DFT results

Calculations on Ni3In (P63/mmc) with BEEF-vdW yield a net magnetization of 0.12 μ_B/atom. Calculations on a neutral Va_Se center (site 1 of 3) in trigonal ordered Hf0.75Zr0.25Se0.75Te1.25 (P3m1) (48-atom cell, from the pure elements) with rVV10 yield an E_f of 3.97 eV. Calculations on a neutral Va_Co center in orthorhombic MgZrCo (Cmcm) (36-atom cell) with r²SCAN yield a D(E) averaged from about 0.4 eV below to about 0.4 eV above EF of 0.692 states/eV per atom. Calculations on a neutral Va_O center (next to 1 Ag and 3 Ga) in monoclinic Ag2CrGaO4 (C2/m) (32-atom cell) with HSE06 yield a theoretical largest gap near EF of 1.780 eV, a theoretical occupied-unoccupied gap of 1.780 eV, a M_tot per cell of 0.000 μB and a largest local spin magnetic moment μ_spin of 2.604 μB. With PET-OMat-S (machine-learned potential), we obtain for Hg substituting for In (14-fold site) in Ca4MgIn3 (R-3m) (1 in 12) a substitution energy E_sub of -0.07 eV. With PBEsol, we obtain for the (11-20) facet of hexagonal HfAuIn (P-6m2) (4.7 Å film) an E_vac − EF of 4.51 eV. Calculations on the (010) facet of monoclinic CaMg5Se6 (C2/m) (5.9 Å film) with HISS+SOC yield a conduction band minimum below the vacuum level of 4.28 eV. Calculations on cubic MgRh2Si (Fm-3m) with r2SCAN+D3(BJ) yield a volume of 13.0 Å^3/atom. Calculations on Nb2Mo (I4/mmm) with r²SCAN yield an E_form of -0.10 eV/atom. Calculations on the (110) facet of tetragonal FePt4Pd4 (I4/mmm) (11.6 Å film) with PBEsol yield a net magnetization of 0.56 μ_B/atom. Calculations on cubic Ti3ZrO (Pm-3m) with PBEsol yield a volume of 14.8 Å^3/atom. With HISS, we obtain for the (11-20) surface of CoNiCu3 (R3m) (6.2 Å film) a net magnetization of 0.59 μ_B/atom. With rev-vdW-DF2, we obtain for a Zr_V center in 1T-VSe2 (1 in 9) (remark: not the ground state; doubtful) a substitution energy E_sub of -1.43 eV. Calculations on the (100) surface of YbFe2Ge2 (I4/mmm) (3.9 Å film) with PBEsol yield a net magnetization of 0.73 μ_B/atom. With HISS, we obtain for the (001) facet of orthorhombic Pb2CdTe3 (Immm) (6.6 Å film) a theoretical energy gap of 0.32 eV. With r²SCAN, we obtain for IrPdSi2 (Pmc21) a lattice parameter a of 3.484 Å, a lattice parameter b of 6.100 Å, a unit-cell edge length c of 5.463 Å, a mass density of 10.15 g/cm3, an average nearest-neighbour interatomic distance of 2.410 Å and a shortest nearest-neighbor distance of 2.398 Å.